PBEsol predicts that MgPdTe (F-43m) has a volume of 21.1 Å³ per atom.
PBEsol gives Rh3Pt6ZnCd2 (C2/m) a volume of 14.9 Å³ per atom.
PET-OMAD-S (machine-learned potential) gives SrCaZnN2 (I4mm) a volume of 17.2 Å³ per atom.
r2SCAN predicts that NbFeSb (F-43m) has a volume of 17.3 Å³ per atom.
MS0 gives InAl2GaAs2Sb2 (Pm) (biaxially strained by -1.5% in the (010) plane) a volume of 26.8 Å³ per atom.
PBEsol predicts that RbAlC2O6 (R-3) has a volume of 12.1 Å³ per atom.
MACE-MPA-0 (machine-learned potential) gives LuHOSe (P2_1/m) a volume of 16.0 Å³ per atom.
HSE06 gives CuCo2Ni2 (C2/m) (remark: doubtful: the cell isn't fully relaxed) a volume of 11.8 Å³ per atom.
HSE06+D3 gives Ar (Pm-3n) a volume of 46.7 Å³ per atom.
MACE-MPA-0 (machine-learned potential) gives KAuCdS2 (P2/c) (remark: doubtful: it relaxed to a cell whose proportions differ from the given one's by over 8%) a volume of 28.0 Å³ per atom.
MS0 gives IrPS (P2_13) (ε_[001] = +3.6%, uniaxial) a volume of 15.3 Å³ per atom.
r2SCAN predicts that Sr2ZnCd3Ge2Si2 (C2) has a volume of 22.3 Å³ per atom.
r2SCAN predicts that Hf6Nb2CrIn3 (Cmmm) has a volume of 20.3 Å³ per atom.
PET-OMat-S (machine-learned potential) predicts that Sc2InGaN4 (Cm) has a volume of 11.6 Å³ per atom.
HSE06 gives Na2CuAs (Cmcm) (ε_[001] = -2%, uniaxial) a volume of 21.0 Å³ per atom.
HSE06 predicts that TaW5 (Cmmm) (ε_[001] = -1.2%, uniaxial) has a volume of 16.0 Å³ per atom.